Calculated properties

triclinic Sc₂InGaO₆ in P1, P1 order with 50% unlike pairs / r2SCAN (remark: doubtful: it includes the strain energy of another functional's geometry) / energy difference ΔE with respect to the Cm arrangement having 29% dissimilar-atom pairs -4.562 meV atom⁻¹